{"compound": "bare Pt(111)", "system": "reaction Ru(tmm)(CO)3 → Ru(tmm)(CO)2* + CO* (Ru(tmm)(CO)3 = tricarbonyl(trimethylenemethane)ruthenium) at a full inhibitor layer of ethanol (bound by EtOH → C2H5O* + ½ H2; 4.2 per nm²), less one molecule per cell,, 1.67 nm² cell, gas at 10 Pa", "method": "transition-state theory on rev-vdW-DF2//r²SCAN+rVV10", "remark": "not checked against measurements; from a constrained structure, not a true saddle; the product can fall back, so it assumes a further step that takes 1 s; the top may be a constrained point on the way into the layer; with estimated vibrations", "log10 of the site-normalized net reaction rate in s⁻¹ at 150 °C, with competing channels neglected": -12.9, "log10 of the site-normalized net reaction rate in s⁻¹ at 250 °C, with competing channels neglected": -13.0, "log10 of the site-normalized net reaction rate in s⁻¹ at 350 °C, with competing channels neglected": -13.1}
{"compound": "amorphous phase of InGaZnO4 (3 K/ps quench)", "system": "Zn atom (neighbours O at 2.02, 2.05, 2.06, 2.07 and 2.10 Å; nearest metal Zn at 2.78 Å), defect-free quenched configuration #3", "method": "r²SCAN ΔSCF", "remark": "not checked against measurements; a learned potential made the glass", "core-electron binding energy shift ΔCEBE of Zn 2p from the Zn mean in the defect-free film [eV]": -0.18}
{"compound": "gas-phase reaction Rh(MeCp)(CO)2 + H2 → RhH(CO)2 + MeCpH", "method": "transition-state theory on CCSD(T)//PBE0-D3(BJ)", "remark": "not checked against measurements; the saddle lies below the separated products; oxidative addition wasn't searched", "decadic logarithm of the rate per molecule (s⁻¹) at T = 200 °C with 100 Pa of the co-reactant": -13.6, "decadic logarithm of the rate per molecule (s⁻¹) at T = 300 °C with 100 Pa of the co-reactant": -10.6, "decadic logarithm of the rate per molecule (s⁻¹) at T = 400 °C with 100 Pa of the co-reactant": -8.4}
{"compound": "Pb2ZrTiO6", "space_group": "No. 160", "system": "As incorporated on the O sublattice, Wyckoff site 9b, coordinated by 1 Zr, 1 Ti and 1 Pb at an average distance of 2.19 Å", "method": "DD-RSH-CAM", "remark": "a further charge may be stable; this method missed its lab check", "most positive stable charge state [e]": 5, "lower limit of the stable charge states [e]": -1}
{"compound": "an O vacancy near the interface of amorphous SiO2 on monolayer MoS2", "system": "2.5 Å into the amorphous SiO2 from interface 1, total charge 0, reaction: Si-Si + H2O → Si-OH + H-Si", "method": "RPBE", "remark": "one path at one site in one model; not checked against measurements", "ETS − E(site⁰) − E(H2O, gas) [eV]": 1.11, "energy of the reaction-path end point relative to the neutral site and H2O at infinite separation [eV]": -1.96}
{"compound": "aqueous cleavage of the Sn-O bond of Sn(CH3)(OH)2-OSn(OH)2CH3 (a cluster model of a tin-oxo resist) by HO2⁻ (keeping its O-O bond)", "system": "1 M etchant, 3 more waters treated explicitly, bond from the metal to the incoming group forms first", "method": "LC-ωPBE-D3(BJ)/SMD//B3LYP-D4", "remark": "this method missed its lab check; the change with temperature is unreliable; rough, as its top isn't a saddle; the metal has fewer neighbors than in many solids, so may react far more easily than its film; the metal may hold too few waters; ωB97M-V's barriers on metals are below measured ones; forms with a further bridge, which can be much lower, were left out", "decadic logarithm of the Eyring–Polanyi rate per bond in s⁻¹ at 80 °C with etchant at 1 mol dm⁻³": 7.6}
{"compound": "pristine α-Al2O3(0001)", "system": "reaction Al* + 3 HCl(g) + PMe3(g) → Al vacancy holding 3 H + AlCl3(PMe3)(g) at a top Al atom (originally bonded to 3 O), cell area 1.37 nm²", "method": "r²SCAN+rVV10", "remark": "not checked against measurements", "overall reaction energy per removed atom [eV]": -3.06}
{"compound": "TiBr4 + CH3 → TiBr3 + CH3Br (abstraction, gas phase)", "method": "ωB97M-V//ωB97X-D3(BJ)", "remark": "this method missed its lab check on activation energies", "ΔH‡ (298 K, doublet path, vs. separated reactants) [kJ/mol]": 30.9}
{"compound": "β-SiC", "method": "rev-vdW-DF2", "remark": "not checked against measurements", "ΔfH at T = 298 K within the harmonic approximation [eV atom⁻¹]": -0.268}
{"compound": "α-cristobalite SiO2(101) with 4.9 NH2 per nm²", "system": "band of the antisymmetric Si-N stretch of NH bonded to two Si (one mode per cell) at the reacting site after the step N-H* + SiMe3(NMe2) → N-SiMe3* + HNMe2, 1.6 nm² cell", "method": "PBEsol", "remark": "not checked against measurements; one of several forms of this termination; the product may have lower forms; rough, from few k-points", "in-plane infrared intensity Ix + Iy per cell [km/mol]": 8.8}
{"compound": "an adlayer of MeCp on Sc/Si-terminated ScSi(010) (axes c < a < b)", "system": "1.16 nm² cell", "method": "r²SCAN+rVV10//rev-vdW-DF2", "remark": "not checked against measurements", "adsorbate formation energy averaged over the layer, 0.9 nm⁻², with chemical potentials set by CH4(g) and H2(g) [eV]": 5.01, "adsorbate formation energy averaged over the layer, 1.7 nm⁻², with chemical potentials set by CH4(g) and H2(g) [eV]": 4.97, "adsorbate formation energy averaged over the layer, 2.6 nm⁻², with chemical potentials set by CH4(g) and H2(g) [eV]": 5.24, "adsorbate formation energy averaged over the layer, 3.4 nm⁻², with chemical potentials set by CH4(g) and H2(g) [eV]": 5.58, "adsorbate formation energy averaged over the layer, 4.3 nm⁻², with chemical potentials set by CH4(g) and H2(g) [eV]": 6.03}
{"compound": "p(2×2) asymmetric-dimer reconstruction of clean Si(100)", "system": "Si atom (in C3H9Si; bonded to 3 C, and to Si of the surface) of reacted SiMe3F (split into C3H9Si (on Si) and F (on Si)), 0.85 nm⁻² coverage", "method": "r²SCAN+rVV10", "remark": "other products may be lower", "length of the shortest silicon–carbon bond [Å]": 1.87, "length of the longest silicon–carbon bond [Å]": 1.88, "Si–Si(surface) bond distance [Å]": 2.35, "height z (z = 0 at the top heavy atom of the adsorbate-free surface) [Å]": 1.9}
{"compound": "amorphous HfO2 film surface with an areal OH density of 6.7/nm²", "system": "reaction O-H* + Hf(NMe2)4 → O-Hf(NMe2)3* + HNMe2 (Hf(NMe2)4 = tetrakis(dimethylamido)hafnium) at a full inhibitor layer of 1,2,4-triazole (bound by triazole + OH* → C2H2N3* + H2O; 4.2 per nm²), supercell area 1.19 nm², p_gas = 10 Pa", "method": "transition-state theory on r²SCAN+rVV10", "remark": "not checked against measurements; a surface atom is drawn up, over an unknown barrier; one patch of a glass that a learned potential made; with estimated vibrations", "log10 of the site-normalized net reaction rate in s⁻¹ at 150 °C, with competing channels neglected": -6.4, "log10 of the site-normalized net reaction rate in s⁻¹ at 250 °C, with competing channels neglected": -6.6, "log10 of the site-normalized net reaction rate in s⁻¹ at 350 °C, with competing channels neglected": -6.7}
{"compound": "C", "space_group": "No. 227", "system": "W on a lattice site, net charge: +1, unpaired electrons: 1, free-carrier scattering omitted", "method": "r²SCAN + T-matrix and Boltzmann transport", "remark": "this method missed its lab check on dopants that give free carriers; leaves out scattering by the defect's spin or reorientation; rough, as it's largely extrapolated to long waves; rough, as its electronic state depends on the k-points; the force constants are rough", "300 K lattice thermal conductivity at a defect density of 1E21 cm-3 [W/m·K]": 61.0}
{"compound": "B-Ta2O5", "space_group": "C2/c", "system": "Y on Ta's site", "method": "DD-RSH-CAM", "luminescence band width at room temperature for capture of an electron by the defect with charge -1 [eV]": 0.83}
{"compound": "Si3N4 on the polar faces of GaN", "system": "N atom (bonded to 1 H at 1.02 Å and 2 Si at 1.74 to 1.75 Å; 2.1 Å from the defect's centre; 2.0 Å into the amorphous Si3N4 from the interface at the Ga face (0001) of GaN) at an N vacancy (charge +1; 3.7 Å into the amorphous Si3N4 from the interface at the Ga face (0001) of GaN) in a stack", "method": "HSE06", "remark": "one small model of the interface; includes a wider rearrangement of the stack", "ground-state intrinsic atomic orbital (IAO) charge on the nitrogen atom [e]": -0.99}